First-principles data

gaseous TeBr2, name: tellurium dibromide
functional: ωB97X-D3(BJ)
Hirshfeld charge q(Te): 0.20 e
Hirshfeld charge on each Br atom: -0.10 e

gaseous TeHF⁻, doublet, anion of: fluorohydridotellurium
functional: ωB97X-D3(BJ)
Hirshfeld charge q(Te): -0.43 e
Hirshfeld charge q(H): -0.05 e
Hirshfeld charge q(F): -0.52 e
unpaired spin population on tellurium from Hirshfeld analysis: 0.77
unpaired spin population on hydrogen from Hirshfeld analysis: 0.02
unpaired spin population on fluorine from Hirshfeld analysis: 0.21

gaseous TeHPh⁻, doublet, anion of: hydrido(phenyl)tellurium
functional: ωB97X-D3(BJ)
remark: the ion is at best metastable
Hirshfeld charge q(Te): -0.45 e
net Hirshfeld charge on the single-atom hydrogen ligand of the central tellurium: -0.05 e
Hirshfeld charge on the phenyl ligand: -0.50 e
unpaired spin population on tellurium from Hirshfeld analysis: 0.58
integrated spin density on the monoatomic H ligand of the central Te (Hirshfeld partitioning): 0.04
Hirshfeld spin population on the phenyl ligand: 0.38

gaseous TeHF⁺, doublet, cation of: fluorohydridotellurium
functional: ωB97X-D3(BJ)
Hirshfeld charge q(Te): 1.00 e
Hirshfeld charge q(H): 0.10 e
Hirshfeld charge q(F): -0.09 e
unpaired spin population on tellurium from Hirshfeld analysis: 0.90
unpaired spin population on hydrogen from Hirshfeld analysis: 0.01
unpaired spin population on fluorine from Hirshfeld analysis: 0.09

gaseous TeF2⁺, doublet, cation of: tellurium difluoride
functional: ωB97X-D3(BJ)
Hirshfeld charge q(Te): 1.16 e
Hirshfeld charge on each F atom: -0.08 e
unpaired spin population on tellurium from Hirshfeld analysis: 0.84
per-atom F Hirshfeld spin population: 0.08

gaseous TeHPh, name: hydrido(phenyl)tellurium
functional: ωB97X-D3(BJ)
Hirshfeld charge q(Te): 0.04 e
net Hirshfeld charge on the single-atom hydrogen ligand of the central tellurium: 0.00 e
Hirshfeld charge on the phenyl ligand: -0.04 e

gaseous TeCl4, name: tellurium tetrachloride
functional: ωB97X-D3(BJ)
Hirshfeld charge q(Te): 0.63 e
least positive Hirshfeld partial charge among the chlorine atoms: -0.25 e
highest q_Hirshfeld among the Cl atoms: -0.06 e

gaseous Te(OH)2⁺, doublet, cation of: dihydroxotellurium
functional: ωB97X-D3(BJ)
Hirshfeld charge q(Te): 0.95 e
min. Hirshfeld charge, single OH ligand: 0.01 e
max. Hirshfeld charge per OH ligand: 0.03 e
unpaired spin population on tellurium from Hirshfeld analysis: 0.76
min. Hirshfeld spin pop. per OH ligand: 0.12
maximum Hirshfeld spin population on a single hydroxo ligand: 0.13